Relaxed structures from a DFT study of interstitial F at the Ga core of the 90° Shockley partial in GaSb (F-43m)

They can include metastable forms and reference structures, such as a clean host or a free molecule. Learned potentials proposed many of the starting structures, and made any amorphous part.

The defect in the dipole's cell (FGa288Sb288, charge -1), relaxed in r2SCAN:
577
Lattice="21.2393 -21.3152 0.0118 23.7565 21.3152 -0.032 0 0 17.3492" pbc="T T T"
Sb 22.111 -18.208 0.024
Ga 24.585 -17.315 0.018
Sb 24.482 -14.661 0.014
Sb 16.966 -14.649 0.021
Ga 19.474 -13.758 0.022
Ga 26.948 -13.734 0.006
Sb 11.883 -11.113 0.022
Sb 19.441 -11.093 0.015
Sb 26.907 -11.096 0.001
Ga 21.95 -10.211 0.01
Sb 21.984 -7.551 0.009
Ga 31.882 -6.753 0.008
Ga 24.491 -6.659 0.002
Ga 9.288 -6.63 0.014
Ga 16.989 -6.647 0.005
Sb 31.898 -4.128 -0.007
Sb 39.162 -4.051 0.005
Sb 9.211 -3.964 0.021
Sb 24.611 -4 0.002
Ga 19.688 -3.104 -0.006
Ga 27.119 -3.1 -0.007
Sb 20.032 -0.457 -0.004
Sb 41.301 -0.463 0.012
Ga 1.227 0.451 0.043
Sb 38.332 3.039 0.016
Sb 22.868 3.105 -0.005
Sb 15.537 3.251 -0.006
Ga 33.067 3.884 0.044
Ga 25.396 4.003 -0.005
Ga 40.819 4.001 0.006
Ga 18.015 4.067 -0.002
Sb 33.097 6.584 0.011
Sb 18.073 6.697 -0.001
Sb 25.506 6.662 -0.004
Ga 28.03 7.538 0
Ga 35.629 7.5 0.003
Ga 20.557 7.574 -0.007
Sb 20.569 10.22 -0.004
Sb 28.06 10.204 -0.003
Ga 15.607 11.058 0.01
Ga 23.056 11.109 -0.011
Ga 30.577 11.083 0.008
Sb 15.571 13.689 0.042
Sb 23.007 13.762 -0.012
Sb 30.544 13.756 -0.008
Ga 18.027 14.622 -0.008
Ga 25.496 14.652 -0.017
Sb 25.365 17.307 -0.026
Ga 20.367 18.196 -0.007
Ga 34.364 -3.292 0.095
Sb 3.769 -0.442 0.103
Ga 8.605 0.435 0.08
Ga 38.765 0.373 0.067
Ga 14.986 0.692 0.326
Sb 34.71 -0.72 0.389
Ga 12.702 0.699 1.31
Sb 13.308 -3.868 1.949
Sb 11.893 3.171 2.018
Sb 30.626 -11.1 2.141
Ga 13.193 -6.558 2.109
Ga 7.809 -3.004 2.117
Ga 15.931 -3.03 2.124
Sb 31.049 -0.5 2.117
Sb 37.384 -0.519 2.135
Ga 26.259 0.455 2.122
Ga 7.031 4.049 2.129
Ga 14.305 4.166 2.125
Ga 9.418 7.59 2.097
Ga 29.263 14.662 2.15
Sb 21.634 17.289 2.15
Ga 24.096 18.196 2.148
Sb 18.376 -18.203 2.194
Ga 20.86 -17.3 2.193
Sb 20.748 -14.646 2.186
Sb 28.191 -14.628 2.158
Ga 15.652 -13.807 2.191
Ga 23.239 -13.761 2.18
Sb 15.653 -11.115 2.177
Sb 23.198 -11.105 2.175
Ga 33.127 -10.282 2.155
Ga 10.627 -10.187 2.194
Ga 18.175 -10.212 2.187
Ga 25.687 -10.208 2.173
Sb 33.111 -7.662 2.156
Sb 25.71 -7.558 2.171
Sb 10.645 -7.482 2.161
Sb 18.216 -7.538 2.189
Ga 35.577 -6.773 2.237
Ga 20.745 -6.659 2.18
Ga 28.203 -6.676 2.159
Sb 5.343 -3.99 2.172
Sb 20.875 -3.997 2.186
Sb 28.296 -4.024 2.161
Ga 30.791 -3.158 2.166
Ga 23.401 -3.094 2.171
Ga 37.974 -3.093 2.17
Sb 16.445 -0.409 2.235
Sb 23.714 -0.444 2.17
Ga 18.936 0.456 2.196
Ga 42.521 0.457 2.16
Sb 34.3 2.976 2.245
Sb 4.593 3.1 2.177
Sb 19.167 3.111 2.169
Sb 26.641 3.102 2.158
Ga 36.952 3.83 2.188
Ga 21.663 4.006 2.167
Ga 29.215 3.961 2.161
Sb 36.886 6.548 2.167
Sb 29.297 6.638 2.165
Sb 21.768 6.662 2.163
Sb 14.359 6.772 2.162
Ga 31.846 7.487 2.195
Ga 16.855 7.574 2.167
Ga 24.267 7.558 2.164
Sb 16.854 10.203 2.175
Sb 24.297 10.217 2.163
Sb 31.868 10.188 2.174
Ga 19.327 11.104 2.163
Ga 26.8 11.103 2.162
Sb 19.278 13.748 2.16
Sb 26.76 13.767 2.16
Ga 21.752 14.642 2.157
Sb 23.784 20.855 2.163
Sb 35.565 -4.15 2.273
Ga 5.073 0.458 2.26
Sb 7.671 -0.351 2.419
Ga 33.534 0.402 2.442
Sb 12.786 -0.241 3.877
Ga 12.591 -2.824 4.235
Ga 38.838 0.414 4.154
Ga 10.678 4.105 4.223
Sb 10.66 6.733 4.248
Sb 24.481 -14.659 4.349
Ga 26.958 -13.769 4.339
Sb 19.45 -11.099 4.348
Sb 26.908 -11.124 4.336
Ga 14.397 -10.173 4.336
Ga 21.957 -10.215 4.344
Ga 29.389 -10.249 4.316
Sb 21.991 -7.557 4.343
Sb 29.382 -7.619 4.325
Sb 14.427 -7.475 4.309
Ga 31.88 -6.834 4.319
Ga 24.493 -6.657 4.338
Sb 31.887 -4.221 4.311
Sb 24.613 -4.003 4.335
Sb 39.199 -4.036 4.323
Ga 27.117 -3.109 4.328
F 10.602 -2.994 4.331
Sb 27.388 -0.456 4.32
Sb 41.371 -0.462 4.335
Ga 29.883 0.425 4.27
Ga 1.239 0.457 4.345
Sb 22.876 3.106 4.336
Sb 38.342 3.059 4.344
Sb 8.213 3.209 4.327
Sb 15.48 3.163 4.277
Ga 17.965 4.017 4.334
Ga 25.404 4.002 4.327
Ga 40.833 4.001 4.324
Sb 18.053 6.661 4.334
Sb 25.514 6.666 4.329
Ga 20.539 7.55 4.331
Ga 28.038 7.546 4.328
Ga 35.631 7.492 4.338
Ga 13.132 7.605 4.332
Sb 13.121 10.225 4.334
Sb 20.559 10.199 4.327
Sb 28.069 10.219 4.33
Ga 15.618 11.053 4.348
Ga 23.045 11.097 4.333
Ga 30.593 11.096 4.335
Sb 22.998 13.75 4.329
Sb 30.555 13.795 4.331
Ga 18.045 14.635 4.331
Ga 25.484 14.641 4.33
Sb 25.351 17.294 4.326
Ga 20.41 18.2 4.325
Sb 22.12 -18.205 4.362
Ga 24.594 -17.309 4.359
Sb 16.977 -14.653 4.353
Ga 19.482 -13.76 4.353
Sb 11.884 -11.117 4.36
Ga 9.365 -6.68 4.365
Ga 16.972 -6.606 4.357
Sb 8.781 -4.045 4.382
Sb 17.068 -3.932 4.367
Ga 34.315 -3.299 4.448
Ga 4.065 -3.108 4.36
Ga 19.641 -3.081 4.352
Sb 3.752 -0.451 4.365
Sb 19.99 -0.434 4.43
Ga 15.254 0.517 4.393
Ga 22.533 0.457 4.371
Sb 30.441 3.049 4.351
Ga 33.073 3.862 4.425
Sb 33.097 6.57 4.389
Sb 15.597 13.679 4.367
Ga 8.823 0.641 4.692
Sb 33.9 -0.698 4.896
Ga 11.098 0.64 5.71
Sb 31.248 -0.64 6.258
Sb 37.769 -0.47 6.395
Sb 11.828 3.141 6.371
Ga 9.432 7.577 6.438
Sb 18.367 -18.204 6.533
Ga 20.856 -17.306 6.534
Sb 20.744 -14.648 6.526
Sb 28.193 -14.618 6.521
Ga 15.704 -13.75 6.517
Ga 23.238 -13.765 6.521
Sb 15.677 -11.077 6.503
Sb 23.194 -11.109 6.516
Sb 30.635 -11.102 6.481
Ga 10.628 -10.19 6.531
Ga 18.197 -10.198 6.514
Ga 25.684 -10.215 6.503
Ga 33.12 -10.24 6.511
Sb 25.706 -7.565 6.506
Sb 33.113 -7.616 6.513
Sb 18.235 -7.535 6.51
Ga 35.602 -6.786 6.545
Ga 20.76 -6.657 6.511
Ga 28.2 -6.696 6.496
Ga 13.191 -6.566 6.493
Sb 28.277 -4.053 6.498
Sb 20.889 -3.999 6.507
Sb 13.294 -3.87 6.549
Ga 30.767 -3.228 6.457
Ga 23.415 -3.099 6.506
Ga 37.974 -3.135 6.486
Sb 23.752 -0.45 6.521
Ga 26.258 0.474 6.502
Ga 42.576 0.465 6.487
Sb 4.592 3.117 6.521
Sb 19.142 3.1 6.51
Sb 26.628 3.118 6.504
Ga 14.313 4.015 6.466
Ga 21.652 3.993 6.503
Ga 29.185 3.993 6.494
Ga 37.051 3.979 6.515
Ga 7.044 4.061 6.522
Sb 14.333 6.662 6.483
Sb 21.76 6.654 6.502
Sb 29.285 6.661 6.504
Sb 36.952 6.651 6.508
Ga 16.822 7.534 6.502
Ga 24.264 7.543 6.5
Ga 31.825 7.528 6.525
Sb 16.842 10.173 6.512
Sb 24.292 10.202 6.501
Sb 31.859 10.214 6.514
Ga 19.322 11.075 6.496
Ga 26.796 11.083 6.504
Sb 19.287 13.721 6.486
Sb 26.747 13.744 6.501
Ga 21.756 14.642 6.503
Ga 29.247 14.628 6.517
Sb 21.648 17.294 6.497
Ga 24.112 18.206 6.507
Sb 23.86 20.872 6.519
Sb 10.645 -7.488 6.555
Sb 35.579 -4.16 6.578
Sb 5.309 -4.03 6.552
Ga 15.88 -2.99 6.58
Sb 7.333 -0.412 6.62
Ga 4.845 0.457 6.576
Ga 18.7 0.46 6.594
Sb 34.533 3.038 6.592
Ga 7.759 -3.038 6.658
Sb 16.1 -0.327 6.744
Ga 35.311 0.463 6.796
Sb 11.078 -0.401 8.219
Ga 30.135 0.427 8.528
Ga 29.415 -10.204 8.649
Sb 39.2 -4.087 8.639
Ga 11.708 -2.984 8.564
Sb 27.545 -0.456 8.601
Ga 38.901 0.418 8.582
Sb 30.483 3.076 8.631
Ga 10.693 4.09 8.56
Sb 10.651 6.716 8.606
Ga 13.134 7.566 8.646
Sb 13.124 10.191 8.65
Sb 22.122 -18.203 8.707
Ga 24.594 -17.306 8.701
Sb 16.973 -14.64 8.694
Sb 24.492 -14.65 8.689
Ga 19.481 -13.752 8.695
Ga 26.959 -13.72 8.678
Sb 11.884 -11.103 8.706
Sb 19.445 -11.088 8.69
Sb 26.925 -11.078 8.673
Ga 14.407 -10.199 8.675
Ga 21.955 -10.207 8.685
Sb 29.432 -7.561 8.663
Sb 14.448 -7.519 8.651
Sb 21.988 -7.547 8.685
Ga 24.496 -6.655 8.677
Ga 31.923 -6.693 8.676
Ga 9.286 -6.63 8.708
Ga 16.989 -6.644 8.68
Sb 9.209 -3.964 8.716
Sb 17.139 -3.983 8.692
Sb 24.62 -3.996 8.678
Sb 31.969 -4.046 8.667
Ga 19.685 -3.102 8.687
Ga 27.132 -3.096 8.664
Sb 20.032 -0.455 8.686
Sb 41.398 -0.46 8.656
Ga 22.547 0.459 8.674
Sb 8.273 3.11 8.664
Sb 22.868 3.107 8.677
Sb 38.349 3.055 8.682
Sb 15.527 3.241 8.675
Ga 33.089 3.895 8.705
Ga 25.396 4.005 8.676
Ga 40.841 4.012 8.677
Ga 18.006 4.063 8.674
Sb 33.101 6.594 8.68
Sb 18.069 6.694 8.673
Sb 25.505 6.663 8.675
Ga 28.03 7.535 8.68
Ga 35.63 7.515 8.67
Ga 20.552 7.573 8.67
Sb 20.567 10.219 8.672
Sb 28.059 10.202 8.677
Ga 15.612 11.048 8.68
Ga 23.056 11.105 8.672
Ga 30.576 11.083 8.687
Sb 15.585 13.678 8.705
Sb 23.01 13.758 8.673
Sb 30.542 13.756 8.682
Ga 18.05 14.59 8.652
Ga 25.498 14.65 8.678
Sb 25.366 17.304 8.685
Ga 20.396 18.189 8.664
Ga 34.475 -3.265 8.791
Ga 4.084 -3.099 8.75
Sb 3.792 -0.44 8.809
Ga 8.603 0.434 8.77
Ga 1.262 0.46 8.755
Ga 14.96 0.684 9.018
Sb 35.013 -0.682 9.219
Ga 12.675 0.672 10.023
Sb 37.588 -0.648 10.613
Sb 13.226 -3.859 10.683
Sb 11.885 3.159 10.7
Sb 28.193 -14.622 10.831
Sb 23.203 -11.101 10.849
Sb 30.627 -11.097 10.815
Ga 33.124 -10.277 10.827
Ga 25.694 -10.203 10.846
Sb 33.109 -7.654 10.829
Sb 25.722 -7.551 10.843
Ga 28.216 -6.664 10.83
Ga 13.17 -6.548 10.776
Sb 28.319 -4.01 10.831
Ga 37.999 -3.258 10.826
Ga 23.41 -3.093 10.847
Ga 30.817 -3.136 10.844
Ga 15.863 -3.038 10.82
Sb 31.108 -0.48 10.791
Sb 23.752 -0.445 10.84
Ga 26.312 0.45 10.793
Sb 19.157 3.107 10.846
Sb 26.653 3.1 10.831
Ga 29.23 3.945 10.839
Ga 36.931 3.851 10.837
Ga 21.655 4.006 10.845
Ga 7.033 4.055 10.805
Ga 14.295 4.155 10.807
Sb 29.303 6.627 10.838
Sb 36.886 6.564 10.834
Sb 21.764 6.663 10.841
Sb 14.355 6.763 10.839
Ga 9.419 7.593 10.77
Ga 16.851 7.567 10.843
Ga 24.266 7.559 10.843
Sb 16.852 10.196 10.85
Sb 24.3 10.218 10.843
Ga 19.325 11.098 10.842
Ga 26.805 11.11 10.844
Sb 19.276 13.743 10.842
Sb 26.777 13.773 10.845
Ga 21.749 14.64 10.841
Sb 21.626 17.29 10.84
Ga 24.087 18.198 10.849
Sb 18.382 -18.194 10.87
Ga 20.87 -17.294 10.873
Sb 20.75 -14.641 10.861
Ga 15.655 -13.799 10.862
Ga 23.243 -13.756 10.854
Sb 15.652 -11.108 10.855
Ga 10.619 -10.167 10.873
Ga 18.176 -10.209 10.861
Sb 10.632 -7.467 10.864
Sb 18.214 -7.535 10.867
Ga 35.592 -6.827 10.91
Ga 20.745 -6.658 10.856
Sb 5.446 -3.972 10.887
Sb 20.883 -3.995 10.868
Ga 7.952 -3.016 10.929
Sb 16.421 -0.425 10.918
Ga 18.914 0.452 10.878
Ga 42.506 0.468 10.85
Sb 34.291 3.005 10.922
Sb 4.598 3.103 10.858
Ga 31.846 7.495 10.865
Sb 31.867 10.193 10.85
Ga 29.282 14.678 10.855
Sb 23.773 20.858 10.858
Sb 35.57 -4.209 10.97
Ga 5.094 0.463 10.956
Sb 7.683 -0.354 11.11
Ga 33.602 0.416 11.131
Sb 12.679 -0.376 12.553
Ga 12.082 -2.968 12.909
Ga 38.628 0.433 12.937
Ga 10.678 4.111 12.899
Sb 10.659 6.737 12.922
Sb 22.123 -18.204 13.04
Ga 24.598 -17.305 13.037
Sb 16.965 -14.657 13.027
Sb 24.48 -14.656 13.024
Ga 19.475 -13.766 13.027
Ga 26.958 -13.767 13.014
Sb 11.881 -11.11 13.033
Sb 19.446 -11.103 13.022
Sb 26.908 -11.122 13.01
Ga 14.391 -10.161 13.011
Ga 21.955 -10.219 13.018
Ga 29.389 -10.245 12.99
Sb 21.992 -7.56 13.015
Sb 29.383 -7.614 12.999
Sb 14.409 -7.464 12.984
Ga 31.88 -6.823 12.997
Ga 24.496 -6.659 13.01
Ga 16.957 -6.606 13.032
Ga 9.381 -6.501 13.041
Sb 31.889 -4.208 12.995
Sb 39.178 -4.056 13.042
Sb 24.627 -4.004 13.005
Sb 17.048 -3.933 13.041
Sb 9.413 -3.79 13.047
Ga 4.099 -3.114 13.038
Ga 19.627 -3.083 13.025
Ga 27.13 -3.104 13
Sb 3.747 -0.455 13.046
Sb 27.439 -0.456 12.998
Sb 41.213 -0.462 12.952
Ga 29.965 0.388 13.011
Ga 1.228 0.455 13.037
Ga 22.546 0.454 13.034
Sb 30.449 3.036 13.035
Sb 15.444 3.107 12.95
Sb 22.879 3.105 13.007
Sb 38.306 3.087 13
Sb 8.213 3.227 13.006
Ga 17.932 3.99 13.008
Ga 25.41 4 13.001
Ga 40.827 3.994 12.996
Sb 18.039 6.642 13.01
Sb 25.521 6.666 13.002
Ga 20.527 7.542 13.009
Ga 35.629 7.5 13.012
Ga 13.131 7.605 13.005
Ga 28.047 7.552 12.999
Sb 13.117 10.224 13.005
Sb 20.553 10.195 13.008
Sb 28.088 10.228 13.003
Ga 15.618 11.037 13.027
Ga 23.041 11.095 13.01
Ga 30.61 11.135 13.01
Sb 22.997 13.751 13.01
Sb 30.617 13.827 13.008
Ga 18.036 14.614 13.018
Ga 25.485 14.643 13.007
Sb 25.371 17.299 13.006
Ga 20.373 18.202 12.999
Ga 34.325 -3.294 13.121
Sb 19.996 -0.437 13.097
Ga 15.165 0.437 13.066
Ga 33.059 3.889 13.104
Sb 33.094 6.587 13.061
Sb 15.592 13.657 13.056
Ga 8.805 0.664 13.378
Sb 33.867 -0.706 13.51
Ga 11.086 0.66 14.375
Sb 11.83 3.148 15.048
Ga 30.754 -3.226 15.145
Sb 31.288 -0.648 15.051
Ga 14.315 4.016 15.135
Ga 9.428 7.576 15.11
Sb 18.345 -18.207 15.207
Ga 20.842 -17.314 15.204
Sb 20.733 -14.655 15.2
Sb 28.189 -14.616 15.198
Ga 15.698 -13.751 15.195
Ga 23.23 -13.772 15.195
Sb 15.673 -11.077 15.174
Sb 23.188 -11.115 15.19
Sb 30.628 -11.106 15.155
Ga 10.622 -10.178 15.203
Ga 18.194 -10.2 15.188
Ga 25.679 -10.221 15.177
Ga 33.114 -10.248 15.183
Sb 25.7 -7.571 15.18
Sb 33.098 -7.629 15.19
Sb 10.632 -7.477 15.202
Sb 18.231 -7.537 15.18
Ga 35.585 -6.797 15.226
Ga 20.757 -6.66 15.182
Ga 28.193 -6.698 15.171
Ga 13.167 -6.552 15.175
Sb 28.268 -4.054 15.175
Sb 5.419 -4.007 15.189
Sb 20.895 -4.003 15.169
Sb 13.216 -3.86 15.167
Ga 23.42 -3.101 15.172
Ga 37.923 -3.14 15.196
Ga 7.912 -3.045 15.186
Ga 15.818 -3 15.235
Sb 23.759 -0.453 15.185
Sb 37.628 -0.482 15.182
Ga 42.435 0.446 15.158
Ga 4.859 0.455 15.242
Ga 26.268 0.464 15.169
Sb 4.596 3.114 15.194
Sb 19.137 3.096 15.179
Sb 26.631 3.11 15.177
Ga 21.649 3.99 15.171
Ga 29.187 3.992 15.171
Ga 37.029 3.974 15.209
Ga 7.043 4.066 15.2
Sb 36.948 6.646 15.179
Sb 14.334 6.662 15.154
Sb 21.762 6.651 15.174
Sb 29.286 6.659 15.177
Ga 16.821 7.533 15.178
Ga 24.267 7.543 15.17
Ga 31.824 7.53 15.205
Sb 16.84 10.171 15.195
Sb 24.298 10.204 15.172
Sb 31.86 10.215 15.186
Ga 19.316 11.08 15.176
Ga 26.803 11.09 15.17
Sb 19.273 13.727 15.181
Sb 26.765 13.753 15.168
Ga 29.267 14.649 15.164
Ga 21.741 14.651 15.173
Sb 21.622 17.306 15.171
Ga 24.087 18.211 15.161
Sb 23.764 20.871 15.169
Sb 35.539 -4.179 15.266
Sb 7.34 -0.431 15.292
Ga 18.693 0.455 15.256
Sb 34.503 3.066 15.263
Sb 16.09 -0.342 15.408
Ga 35.139 0.473 15.459
Sb 11.082 -0.394 16.89
Ga 11.71 -2.98 17.233
Ga 30.069 0.426 17.216
Ga 10.691 4.098 17.231
Ga 14.405 -10.202 17.349
Ga 29.396 -10.232 17.324
Sb 29.397 -7.597 17.34
Sb 14.446 -7.521 17.317
Sb 17.143 -3.985 17.328
Ga 4.083 -3.096 17.333
Sb 27.499 -0.458 17.303
Ga 22.544 0.457 17.334
Sb 8.275 3.111 17.34
Sb 30.461 3.073 17.318
Sb 10.65 6.721 17.279
Ga 13.134 7.568 17.317
Sb 13.123 10.191 17.323
